Calculated properties

Within r2SCAN+rVV10, Cs3Sr2USe6 in C2/m (at 600 K) is found to have a cubic forces at classical thermal displacements percent of harmonic of 29, a four phonon percent of heat carrying phonons scattering of 18 and a tunnelling percent of conductivity of 20.
AgCuCr4Se8 in F-43m (at 600 K) was studied in r²SCAN, where its cubic forces at classical thermal displacements percent of harmonic equals 28, its four phonon percent of heat carrying phonons scattering equals 14 and its tunnelling percent of conductivity equals 8.
Within r2SCAN+rVV10, NiAs-type ScTe in P6_3/mmc (at 600 K) is found to have a cubic forces at classical thermal displacements percent of harmonic of 27, a four phonon percent of heat carrying phonons scattering of 16 and a tunnelling percent of conductivity of 2.
Within r²SCAN, Y4C3 in I-43d (at 600 K) is found to have a cubic forces at classical thermal displacements percent of harmonic of 20, a four phonon percent of heat carrying phonons scattering of 39 and a tunnelling percent of conductivity of 37.